Calculated properties

| crystal | symmetry | system | theory | remark | conduction-band effective mass [m₀] | measured |
|---|---|---|---|---|---|---|
| Ga$_2$ScAlO$_6$ | P1 | (100) in-plane biaxial strain of +1.5% | r²SCAN | - | 0.36 | - |
| SnSi$_6$C$_7$ | R3m | (0001) in-plane biaxial strain of +2% | GFN1-xTB (tight binding) | - | 0.69 | - |
| Mo2SSe3 | P-3m1 | +1.5% biaxial strain in the (0001) plane | GFN1-xTB (tight binding) | doubtful: it relaxed to a cell whose proportions differ from the given one's by over 8% | 0.95 | - |
| Sr$_2$ZrSnO$_6$ | I4/m | - | LDA | - | 0.51 | - |
| Ba$_3$Zr$_2$SnO$_9$ | Pmm2 | lattice fixed to that of Ba$_3$Ti$_2$SnO$_9$ | GGA-PBE | - | 0.47 | - |
| rocksalt AgCl | Fm$\bar{3}$m | - | GGA-PBEsol | - | 0.26 | electron mass = 0.43 m_e (polaron mass, cyclotron resonance) |
| GeHfO$_4$ | P$\bar{6}$m2 | - | PW91 | - | 0.95 | - |
| LaYGa2O6 | P4/mmm | - | rSCAN | - | 0.58 | - |
| In$_2$Ga$_3$Al$_3$N$_8$ | Pm | (100) in-plane biaxial strain of +1% | GGA-PBEsol | - | 0.17 | - |
| CdZnTe2 | P3m1 | -0.75% biaxial strain in the (0001) plane | mBJ | - | 0.16 | - |
| Y$_2$PbSnO$_6$ | R32 | - | r²SCAN | - | 2.90 | - |
| Ga$_2$Al$_2$GeO$_8$ | C2/m | +1.2% [001] uniaxial strain | GGA-PBE | - | 0.31 | - |
| ZrSn$_3$S$_8$ | R$\bar{3}$m | uniaxial strain ∥ [0001]: +1.6%, transverse dimensions constant | AM05 | - | 0.49 | - |
| Pb$_2$ZrTiO$_6$ | Amm2 | -1% [100] uniaxial strain | LDA | doubtful | 0.46 | - |
| InS | P6$_3$/mmc | lattice fixed to that of InSe | r²SCAN+rVV10+SOC | - | 0.18 | unstrained InS (orthorhombic, Pnnm): electron mass = 0.4 m_e |
| Li$_2$PbHfSe$_4$ | Pmm2 | - | WC | doubtful | 0.42 | - |
| KLaZr$_2$O$_6$ | Pmm2 | - | GGA-PBEsol | doubtful | 0.69 | - |
| Ge$_4$SSe$_3$ | Cc | - | r²SCAN+rVV10 | - | 0.26 | - |
| Y$_2$InGaO$_6$ | P$\bar{6}$m2 | -2% [1$\bar{1}$00] uniaxial strain | WC | - | 0.37 | - |
| rocksalt CaSe | - | at 0.5 GPa | GGA-PBE | - | 0.40 | - |
| Mg2Cd2ZnHgTe6 | C2 | +0.5% biaxial strain in the (100) plane | LDA | - | 0.08 | - |
| SnSi4C5 | R3m | - | GFN1-xTB (tight binding) | - | 0.66 | - |
| Ca$_5$CdO$_6$ | Cm | +0.75% [100] uniaxial strain | GGA-PBE | - | 0.43 | - |
| marcasite-type RuAs$_2$ | Pnnm | -0.75% [010] uniaxial strain | GGA-PBEsol | - | 0.72 | - |